adsorbate-free 4H-SiC(11-20) surface, surface Si atom (bonded to 3 C, and to Cl of the adsorbate; 0.1 Å below the adsorbate-free surface's top heavy atom; Si-C 1.78 to 1.89 Å, Si-adsorbate Cl 2.26 Å) beside intact adsorbed HfCl4, surface concentration Γ = 0.93 nm⁻²
functional: r2SCAN on r2SCAN+rVV10 geometries
Si Bader charge (ground state): 2.75 e
Bader charge of Si with the core hole (hole charge included): 1.92 e

bare monoclinic HfO2(001), Si atom (in C3H9Si; bonded to 3 C, and to O of the surface) of reacted SiMe3(NHSiMe3) (split into C3H10NSi (on Hf) and C3H9Si (on O)), coverage 0.95 per nm²
functional: r2SCAN on r2SCAN+rVV10 geometries
remark: the surface is metastable, as it has a lower form; other products may be lower
Si Bader charge (ground state): 2.90 e
Bader charge of Si with the core hole (hole charge included): 2.20 e
screening electrons gained by the adsorbate with the core hole (Bader count, which overstates charge transfer): 0.26